DFT results

LaTeO3F [P-1]; r2SCAN+D4 (remark: doubtful: it includes the strain energy of another functional's geometry); formation energy: -2.7 eV per atom
tetragonal Cr<sub>6</sub>MnCoSn<sub>4</sub> [I4mm, no. 107]; PET-OMat-S (machine-learned potential); formation energy: 0.3 eV per atom
Mg2GaSi [Amm2]; LDA; formation energy: -0.1 eV per atom
tetragonal YPt<sub>2</sub>Cu [I4/mmm, no. 139]; r2SCAN+SOC; formation energy: -0.8 eV per atom
tetragonal Ba<sub>2</sub>LaNbO<sub>6</sub> [I4/m, no. 87]; r2SCAN; formation energy: -3.4 eV per atom
tetragonal RuNi<sub>2</sub>Ge<sub>3</sub> [P4/mmm, no. 123]; HSE06; formation energy: -0.2 eV per atom
Cd3Pt4Ag [I4/mmm]; PBEsol; formation energy: -0.2 eV per atom
rhombohedral BaNi<sub>3</sub> [R-3m, no. 166]; PET-OMat-S (machine-learned potential); formation energy: 0.0 eV per atom